Computed values

CaPtAgGe2 in F222, on the lattice of SrPtAgGe2 by DFT-r2SCAN → frequency of the lowest Γ-point optical mode (negative values denote imaginary frequencies) 27.57 cm-1
cubic AlRuBa$_{2}$O$_{6}$ in Fm-3m by MACE-MPA-0 (machine-learned potential) (remark: not the ground state) → frequency of the lowest Γ-point optical mode (negative values denote imaginary frequencies) 126.3 cm-1
tetragonal AgBaNaGeSe$_{4}$ in I-4 by TM → m$_{h}$* (harmonic average over directions) 1.177 mₑ
tetragonal ordered Sc$_{0.2}$In$_{0.8}$N in I-4m2 by DFT-PBEsol → theoretical band gap 0.2 eV
monoclinic In$_{2}$Y$_{2}$Se$_{5}$S in Cm by vdW-DF3-opt2 → volume per atom 28 A^3/atom
In2O3 in Pmma by HSEsol → theoretical band gap 1.5 eV; vs experiment: In2O3 (cubic, Ia-3): band gap = 2.8 eV (direct)
monoclinic Al$_{2}$GaN$_{2}$P in Cm by SCAN → theoretical band gap 0.5 eV
tetragonal Ga$_{2}$SbBi in I-42d by PBEsol+D3 (remark: doubtful: it includes the strain energy of another functional's geometry) → formation energy per atom 0.0 eV/atom